Calculated properties

crystal & symmetry & theory & remark & result \\
\hline
CsLiPbCl₆ & P312 & r2SCAN+rVV10 shifted to the HSE06 gap & - & n∞ 1.76; high-frequency dielectric constant 3.11; real part of the complex refractive index at 589 nm 1.84; long-wavelength birefringence 0.029; birefringence at 589 nm 0.056; Vd 10 \\
TiPd₃Au₄ & Immm & DFT-r2SCAN & - & hyperbolic bandwidth 0.00 eV; average interband dielectric loss factor ε″ over the 800–2500 nm band 38 \\
MgZn2-type GdRu₂ & - & DFT-r2SCAN & - & L* value 83; redness (a*) -1; CIELAB yellow-blue coordinate b* 3; chroma C* 3 \\
Sr₂TaVO₆ & I4/m & r2SCAN+U & - & mean Sr Bader volume 15.7 Å^3; mean Ta Bader volume 8.8 Å^3; mean V Bader volume 7.7 Å^3; mean O Bader volume 12.8 Å^3 \\
Zr₃Co₈Ir & R3m & DFT-r2SCAN & - & local magnetic moment on Ir 0.47 μB \\
Ni2O(SO4) & I41/amd & r2SCAN+U & - & hole effective mass mh* in the (001) plane 6.9 mₑ; mh* (∥ c) 3.5 mₑ \\
La₂Pd₅Zn₂ & P4/mmm & DFT-r2SCAN & - & real dielectric function ε1(633 nm) -0.83; imaginary part of the relative permittivity at 633 nm 13 \\
Ta₆W₅Mo & Immm & DFT-r2SCAN & - & average interband dielectric loss factor ε″ over the 800–2500 nm band 22 \\
Ag₃BiBr₂Cl₆ & C2/m & r2SCAN+rVV10 & - & formation energy -0.7 eV/atom \\
LiNd₆O₄(BO₃)₃F₂ & C2/c & r2SCAN shifted to the HSE06 gap & 4f levels left out & optical absorption edge at 1 μm⁻¹ (direct transitions only) 6.37 eV; theoretical E_onset − Eg 0.38 eV; optical absorption edge at 10 μm⁻¹ (direct transitions only) 6.81 eV; α_direct at λ = 589 nm 0.00 per μm; ideal solar conversion efficiency of a 0.5 micron thick PV cell without phonon-assisted absorption 0.0 % \\
Rh₂MnIn & P4/mmm & DFT-r2SCAN & - & mean Rh Bader volume 17.9 Å^3; mean Mn Bader volume 10.8 Å^3; mean In Bader volume 14.6 Å^3 \\
CaScAu₂ & P4/mmm & DFT-r2SCAN & - & formation energy -0.8 eV/atom \\
SmFeB4 & Pbam & DFT-r2SCAN & - & mean Sm Bader volume 14.8 Å^3; mean Fe Bader volume 10.1 Å^3; mean B Bader volume 8.8 Å^3 \\
Y₂Sc₄Au₃C₃ & C2/c & DFT-r2SCAN & - & total ms (with SOC) 1.37 μB per formula unit \\
Ti6Pd5Sb & Cmmm & DFT-r2SCAN & - & DOS at EF with SOC 0.74 per eV per atom \\
SrAg₅Ge₂ & Immm & DFT-r2SCAN & - & first-neighbor distance r(Ag–Ge) 2.56 Å; first-neighbor distance r(Sr–Ge) 3.24 Å \\
Li₂ZnGa & F4̄3m & DFT-r2SCAN & - & wavelength of the dip in R(λ) 520 nm; dip reflectivity R_dip 5 % \\
Co₃MnO₈ & P6₃mc & r2SCAN+U & - & principal component of the electric field gradient at the cobalt site -19.1 ×10²¹ V/m²; EFG asymmetry parameter η at the Co site 0.17; magnitude of the Co quadrupole coupling constant 194 MHz; highest zero-field quadrupole resonance frequency of the Co nuclei 41.5 MHz; principal component of the electric field gradient at the manganese site -1.35 ×10²¹ V/m²; EFG asymmetry parameter η at the Mn site 0.00 \\
BaCuSb₂ & P4/nmm & r2SCAN+rVV10 & - & first-neighbor distance r(Cu–Sb) 2.60 Å; NN Sb–Sb separation 3.16 Å; first-neighbor distance r(Ba–Sb) 3.50 Å \\
CsYSe₄ & P4/nbm & DFT-HSE06 & - & theoretical E_gap 1.3 eV \\
Li3(TeO3)(OH) & P21/m & r2SCAN+rVV10 & - & mh at 16° to the (001) plane normal 1.6 mₑ; hole effective mass along b 3.3 mₑ; hole effective mass at 16° from the a axis 9.4 mₑ \\
Cu₃Ag & P2₁/m & DFT-r2SCAN & - & real dielectric function ε1(633 nm) -11; imaginary part of the relative permittivity at 633 nm 6.3 \\
PdSn₄Se₃ & Pm & r2SCAN+rVV10 & - & theoretical band gap with SOC 0.00 eV \\
CuF₃ & R3̄c & DFT-r2SCAN & - & electron occupation of the 3d subshell per copper atom 8.7; occupied Cu 3d band center relative to the valence band maximum -3.07 eV; electron occupation of the 2p subshell per fluorine atom 5.6; occupied F 2p band center relative to the valence band maximum -1.99 eV \\